r²SCAN run on Sr-Zn-Al compound Sr2ZnAl in Amm2 finished: real permittivity ε′ at 633 nm = -4.9, optical dielectric constant (imaginary part, 633 nm) = 10